We ran PBE on ZnSiN2 (P-6m2) (remark: doubtful: it includes the strain energy of another functional's geometry) and found that its heat of formation is 0.5 eV per atom.

We ran rev-vdW-DF2 on WMoS4 (Pm) and found that its hole effective mass (harmonic mean over directions) is 0.719 m_e.